Simulation summary

crystal & system & method & remark & adsorption energy ΔE_ads (exothermic negative) [eV] \\
\hline
SiH₃Cl adsorbed on Si-terminated CoSi₂(111) precovered with 1.3 iPr-amd per nm² & 1.49 nm² cell, iPr-amd: N,N'-diisopropylacetamidinate & rev-vdW-DF2 & this method missed its lab check on clean surfaces & -0.38 \\